Computed values

## aqueous [Hf(SO4)(H2O)7]²⁺, square antiprismatic, singlet, ligand bound by 1 sulfuryl O; ligand, in any protonation state: sulfate
ωB97M-V/SMD//B3LYP-D4 with no outer waters results
Wiberg bond order from Hf to the ligand's sulfuryl O: 0.67
lowest Wiberg bond order from Hf to water: 0.37
highest Wiberg bond order from Hf to water: 0.44